First-principles data

cubic PtAl2 (platinum dialuminide) in Fm-3m, freestanding nanowire (growth direction [100], diameter 0.94 nm), modeled as a periodic Al16Pt8 cell of 24 atoms by r²SCAN → mean change in bond length on relaxing from the ideal cut -2.1 %, largest distance between nuclei across the wire 8.6 Å
tetragonal Pt2Si (diplatinum silicide) in I4/mmm, freestanding nanowire (growth direction [110], diameter 0.92 nm), modeled as a periodic Pt16Si8 cell of 24 atoms by r²SCAN → mean change in bond length on relaxing from the ideal cut -1.2 %, largest distance between nuclei across the wire 8.2 Å
cubic AuAl2 (purple plague) in Fm-3m, freestanding nanowire (growth direction [100], diameter 1.17 nm), modeled as a periodic Al24Au12 cell of 36 atoms by r²SCAN (remark: partly reconstructed from the ideal cut) → mean change in bond length on relaxing from the ideal cut -0.2 %, largest distance between nuclei across the wire 11.2 Å
cubic TaN (tantalum nitride) in Fm-3m, freestanding nanowire (growth direction [100], diameter 0.99 nm), modeled as a periodic Ta16N16 cell of 32 atoms by r²SCAN (remark: magnetic here, unlike the bulk, perhaps spuriously) → mean change in bond length on relaxing from the ideal cut 0.6 %, largest distance between nuclei across the wire 9.1 Å